Calculated properties

Within SevenNet-l3i5 (machine-learned potential), monoclinic CuSnAl<sub>4</sub>O<sub>8</sub> [C2/m, #12] is found to have a minimum optical phonon frequency ω<sub>min</sub> at the Γ point (imaginary modes negative) of 24.03 1/cm.
Within PET-OMat-S (machine-learned potential), hexagonal Co<sub>2</sub>OS [P-6m2, #187] (P = 2.5 GPa) is found to have a minimum optical phonon frequency ω<sub>min</sub> at the Γ point (imaginary modes negative) of 114.8 1/cm.
Within CHGNet 0.3.0 (machine-learned potential), t-Te (under biaxial strain of +1% in the (0001) plane) (remark: doubtful: it relaxed to a cell whose proportions differ from the given one's by over 8%) is found to have a minimum optical phonon frequency ω<sub>min</sub> at the Γ point (imaginary modes negative) of 14.47 1/cm.
tetragonal Ca<sub>4</sub>PBiO [I4mm, #107] (under biaxial strain of -0.5% in the (100) plane) was studied in PET-MAD-S 1.6 (machine-learned potential), where its minimum optical phonon frequency ω<sub>min</sub> at the Γ point (imaginary modes negative) equals 81.75 1/cm.
Within PET-MAD-S 1.6 (machine-learned potential), monoclinic Hg<sub>3</sub>Cd<sub>4</sub>SeTe<sub>6</sub> [Cm, #8] is found to have a minimum optical phonon frequency ω<sub>min</sub> at the Γ point (imaginary modes negative) of 16.65 1/cm.
Bi2Sb2P3Cl3 [Cm] was studied in PET-OMAD-S (machine-learned potential), where its minimum optical phonon frequency ω<sub>min</sub> at the Γ point (imaginary modes negative) equals -25.94 1/cm.
Within LDA, trigonal GaInAs<sub>2</sub> [P3m1, #156] is found to have a minimum optical phonon frequency ω<sub>min</sub> at the Γ point (imaginary modes negative) of 35.25 1/cm.
Within GGA-PBEsol, Mg2ZnO3 [I4/mmm] (+1.5% biaxial strain in the (001) plane) is found to have a minimum optical phonon frequency ω<sub>min</sub> at the Γ point (imaginary modes negative) of 153.6 1/cm, a one-third of the trace of the high-frequency dielectric tensor of 3.873, a directionally averaged long-wavelength refractive index of 1.968 and a Δn (n<sub>e</sub> − n<sub>o</sub>) of -0.043.
Within SevenNet-l3i5 (machine-learned potential), Li2CaMn3O8 [R-3m] is found to have a minimum optical phonon frequency ω<sub>min</sub> at the Γ point (imaginary modes negative) of 70.47 1/cm.
Within Stillinger-Weber (force field), trigonal Cd<sub>4</sub>Hg<sub>2</sub>SSe<sub>5</sub> [P3m1, #156] is found to have a minimum optical phonon frequency ω<sub>min</sub> at the Γ point (imaginary modes negative) of 28.92 1/cm.
Within GGA-PBEsol, tetragonal AgInTe<sub>2</sub> [P-4m2, #115] (P = 1.5 GPa) is found to have a minimum optical phonon frequency ω<sub>min</sub> at the Γ point (imaginary modes negative) of 12.69 1/cm.
Within LDA, 1T-VTe<sub>2</sub> is found to have a minimum optical phonon frequency ω<sub>min</sub> at the Γ point (imaginary modes negative) of 112.9 1/cm.
Within r²SCAN, hexagonal Lu [P6<sub>3</sub>/mmc, #194] (-2.25% strain applied along the [0001] axis) (remark: doubtful: the pseudopotential, basis or grid may have caused an error) is found to have a minimum optical phonon frequency ω<sub>min</sub> at the Γ point (imaginary modes negative) of 74.88 1/cm.
sinoite (Si<sub>2</sub>N<sub>2</sub>O) was studied in r²SCAN, where its minimum optical phonon frequency ω<sub>min</sub> at the Γ point (imaginary modes negative) equals 184.7 1/cm.
cuprite-type Ag<sub>2</sub>O [Pn-3m, #224] was studied in LDA, where its minimum optical phonon frequency ω<sub>min</sub> at the Γ point (imaginary modes negative) equals 40.21 1/cm.
Within SevenNet-0+D3(BJ) (machine-learned potential), tetragonal BaSnTi<sub>2</sub>O<sub>6</sub> [P4mm, #99] (remark: doubtful: it relaxed to a cell whose proportions differ from the given one's by over 8%) is found to have a minimum optical phonon frequency ω<sub>min</sub> at the Γ point (imaginary modes negative) of -110.8 1/cm.